| compound | symmetry | system | method | result |
|---|---|---|---|---|
| tetragonal Al4 Sc1 Y3 | No. 123 | point defect Zn_{Al} (8-fold site), 1 in 16 | DFT-HSE06 | substitution energy -0.03 eV |
| Sc3RhPd2Ga3 | P-62m | neutral H interstitial, 27-atom cell | SG4 | density of states within about 0.4 eV of the Fermi level 0.632 states/eV per atom |